gaseous BH3(py), py: pyridine by PBE0-D3(BJ) -> dipole moment 6.50 D, HOMO energy -7.32 eV, calculated HOMO-LUMO gap 5.35 eV, zero-point energy 319.9 kJ/mol, standard entropy at 298 K 331 J/(mol K), harmonic wavenumber of the strongest infrared band 2476 cm-1
H-terminated Si(001)-(2×1) except at the reaction site, reaction SiH2Cl2(g) → SiH2Cl* + Cl* (dissociative adsorption; SiH2Cl goes to the Sn atom and Cl to the Si atom) at the two atoms of one dimer (bare Si and bare Sn), slab model with a 2.36 nm² lateral cell by HSE06-D3(BJ)//r2SCAN+rVV10 with a ωB97M-V cluster correction (remark: r2SCAN+rVV10 missed its lab check on barriers; a barrierless path may exist) -> activation barrier (from the adsorbed state) 0.51 eV, transition-state energy (relative to the separated reactants) -0.04 eV, reverse barrier 1.91 eV, overall barrier (largest rise from any state to a later one) 0.51 eV
elementary step RhF$_{6}$* + B* → RhF$_{5}$* + BF* on Rh(111) by optB88-vdW//rev-vdW-DF2 (remark: this method puts whole depositions too far uphill) -> reaction energy (each species adsorbed separately) -3.19 eV
amorphous In-Ga oxide (In:Ga = 2:1), Ga atom (bonded to 4 O at 1.81 to 1.88 Å) (the lower in coupling of 2 such), defect-free, quenched sample 2 by HSE06 on r2SCAN geometries (remark: such values missed their lab check; a learned potential made the glass) -> quadrupole coupling C_Q of ⁷¹Ga 14.4 MHz
a-Al$_{2}$O$_{3}$ slab with 7.2 surface OH per nm², reaction O-H* + GeH4 → O-GeH3* + H2, 1.11 nm² of surface per supercell by rev-vdW-DF2//r2SCAN+rVV10 (remark: r2SCAN+rVV10 missed its lab check on barriers; a higher saddle may lie on the way; a lower path may exist; one patch of a glass that a learned potential made; other bonds change too; the slab has a lower form) -> transition-state energy (relative to the separated reactants) 1.30 eV
amorphous Ga-Zn oxide (Ga:Zn = 1:5), O atom (bonded to 4 Zn; 2.89 Å from the defect) at interstitial H (charge -1; as H on metal; nearest metals Zn at 1.6 Å, Zn at 2.7 Å, Zn at 2.8 Å, Zn at 3.0 Å and Zn at 3.2 Å) by r2SCAN meta-GGA (remark: such values missed their lab check; a learned potential made the glass; usually not the lowest form at this charge; includes a lasting rearrangement of the glass) -> quadrupole coupling C_Q of ¹⁷O 2.75 MHz, field-gradient asymmetry η 0.72
the aqueous cleavage of the Si-O bond of Si(CH3)3-OSi(OH)3 (a cluster model of a silylated oxide or low-k film) by F⁻, 3 further explicit waters, etchant at 1 mol/L, associative path by PBE0-D3(BJ)/SMD//B3LYP-D4 (remark: this method missed its lab check) -> Gibbs energy of the reactant complex relative to the separated reactants (25 °C) 13.5 kJ/mol, Gibbs energy of the first transition state relative to the separated reactants (Si-F forms, 25 °C) 97.6 kJ/mol, Gibbs energy of the intermediate relative to the separated reactants (adduct, 25 °C) 84.1 kJ/mol, Gibbs energy of the second transition state relative to the separated reactants (Si-O breaks, 25 °C) 88.4 kJ/mol, Gibbs energy of the product complex relative to the separated reactants (25 °C) 53.1 kJ/mol
a single Cu adatom at a B step (with a triangular microfacet), with Ag in every second site of its edge, of Cu(111) by r2SCAN+rVV10 (remark: this method missed its lab check on barriers; the adatom is metastable, as it's lower once it enters or rearranges the surface; the added element's arrangement is assumed) -> hopping barrier on the upper terrace 0.065 eV, hopping barrier along the step's foot 0.559 eV, barrier for descending the step by a hop, from its upper edge 0.738 eV, Ehrlich-Schwoebel barrier by a hop (descent saddle less terrace saddle) 0.611 eV, barrier for descending the step by exchange, from its upper edge 0.106 eV, Ehrlich-Schwoebel barrier by exchange (descent saddle less terrace saddle) -0.021 eV
N_O in amorphous In-Ga-Zn-O (In:Ga:Zn = 3:1:1), O site with d(O–Ga) = 1.86 Å, d(O–Zn) = 2.06 Å and d(O–In) = 2.34, 2.48 Å in the defect-free cell, ε$_{F}$ at CBM, μ = ½E(N$_{2}$) and ½E(O$_{2}$) by HISS (remark: a learned potential made the glass; not checked against measurements, and a related check on crystals missed; one site in one model) -> formation energy (charge +1) 5.28 eV, formation energy (charge -1) 3.88 eV
gas-phase silylation Ru(C2H5)Cp(CO)2 + SiH4 → Ru(SiH3)Cp(CO)2 + C2H6 by transition-state theory with Eckart tunneling on PBE0-D3(BJ)//ωB97X-D3(BJ) (remark: not checked against measurements; part of the path wasn't followed, so the barrier may be higher) -> log10 of the rate constant in cm³ molecule⁻¹ s⁻¹ (100 °C, high-pressure limit) -33.2, log10 of the rate constant in cm³ molecule⁻¹ s⁻¹ (200 °C, high-pressure limit) -28.9, log10 of the rate constant in cm³ molecule⁻¹ s⁻¹ (300 °C, high-pressure limit) -26.1, log10 of the rate constant in cm³ molecule⁻¹ s⁻¹ (400 °C, high-pressure limit) -24.1
HCO adsorbed on Mo(321) by optB88-vdW//rev-vdW-DF2 (remark: the same calculation in rev-vdW-DF2 missed its lab check) -> formation energy (against CH4(g), H2O(g) and H2(g)) 0.16 eV
reaction Co(Cp)* → Co* + (Cp)* on Si-terminated CoSi2(111) by RPBE//rev-vdW-DF2 -> activation barrier from the adsorbed reactant 1.48 eV
the gas-phase dissociative electron attachment e⁻ + Zr(OMe)4 → Zr(OMe)3 + OCH3⁻ by PBE0-D3(BJ)//ωB97X-D3(BJ) (remark: not checked against measurements) -> thermochemical threshold energy at 0 K 3.27 eV
molybdenum mononitride (MoN) (space group No. 62), W in an interstitial position by r2SCAN meta-GGA (remark: not checked against measurements; the perfect host can distort, which makes this less sure; it pushes an atom of Mo off its site) -> solution energy (against bulk W) 8.81 eV
Ge (space group Fd-3m), in tension along [110], other stresses relaxed by r2SCAN meta-GGA (remark: on a coarse k-mesh that may miss the band edges) -> band gap (at r2SCAN's highest stress) 0.00 eV
layered hexagonal (held flat) GaN with Sc on 50% of the cation sites, with the dopants filling whole columns along c, stress-free, Ga24Sc24N48 cell by DFT-LDA (remark: the same calculation in HSE06 missed its lab check) -> calculated band gap (counting any defect levels) 1.30 eV